{"compound": "hexagonal La2O3", "system": "N substituting for O adjacent to Si substituting for La (N_O–Si_La), q = -1, S = 1/2, 4-fold coordinated O site with a mean La–O distance of 2.39 Å, approximate C1 symmetry", "method": "DD-PBE0 on HSE06 geometries", "remark": "this charge is never the stable one; the cell is far too small for this state", "net spin on all the La atoms [electrons]": 0.54, "net spin on all the N atoms [electrons]": 0.00, "net spin on all the O atoms [electrons]": 0.45, "net spin on all the Si atoms [electrons]": 0.00}